{"compound": "TiMo", "space_group": "Cmmm, no. 65", "method": "r2SCAN meta-GGA", "near-Fermi-level density of states (DOS, window half-width ≈ 0.2 eV) [states/eV per atom]": 1.091, "average Fermi velocity [10⁵ m/s]": 4.744}